DFT results

Q: What does LAK give for trimagnesium diantimonide in #164 (-3% biaxial strain in the (10-10) plane)?
A: The lowest optical phonon at the zone centre (negative if imaginary) is 37.11 cm⁻¹.